Task: estimate the ωB97X-D3(BJ) result for gaseous HfCl(NH2)3⁺ (doublet, cation of: triamidochlorohafnium).
Answer: lowest Hirshfeld spin population (Nα − Nβ) of one amido ligand 0.01 and highest sum of Hirshfeld atomic spin populations over one amido ligand 0.53

Q: What does ωB97X-D3(BJ) give for gaseous GeF2(NH2)2⁻ (doublet, anion of: diaminodifluorogermane)?
A: The lowest Hirshfeld spin population (Nα − Nβ) of one amido ligand is 0.06 and the highest sum of Hirshfeld atomic spin populations over one amido ligand is 0.09.

Q: What does ωB97X-D3(BJ) give for gaseous TiCl(NH2)3⁺ (doublet, cation of: triamidochlorotitanium)?
A: The lowest Hirshfeld spin population (Nα − Nβ) of one amido ligand is 0.03 and the highest sum of Hirshfeld atomic spin populations over one amido ligand is 0.87.

Task: estimate the ωB97X-D3(BJ) result for gaseous Ta(NtBu)(NH2)3⁺ (doublet, cation of: triamido(tert-butylimido)tantalum).
Answer: lowest Hirshfeld spin population (Nα − Nβ) of one amido ligand 0.00 and highest sum of Hirshfeld atomic spin populations over one amido ligand 0.09

Q: What does ωB97X-D3(BJ) give for gaseous InF(NH2)2⁺ (doublet, cation of: diamidofluoroindium)?
A: The lowest Hirshfeld spin population (Nα − Nβ) of one amido ligand is 0.01 and the highest sum of Hirshfeld atomic spin populations over one amido ligand is 0.97.

Q: What does ωB97X-D3(BJ) give for gaseous SnMe(NH2)3⁺ (doublet, cation of: triamido(methyl)tin)?
A: The lowest Hirshfeld spin population (Nα − Nβ) of one amido ligand is -0.01 and the highest sum of Hirshfeld atomic spin populations over one amido ligand is 0.56.

Task: estimate the ωB97X-D3(BJ) result for gaseous ZrCl2(NH2)2⁺ (doublet, cation of: diamidodichlorozirconium).
Answer: lowest Hirshfeld spin population (Nα − Nβ) of one amido ligand 0.51 and highest sum of Hirshfeld atomic spin populations over one amido ligand 0.55

Q: What does ωB97X-D3(BJ) give for gaseous GeF(NH2)3⁺ (doublet, cation of: triaminofluorogermane)?
A: The lowest Hirshfeld spin population (Nα − Nβ) of one amido ligand is 0.00 and the highest sum of Hirshfeld atomic spin populations over one amido ligand is 0.50.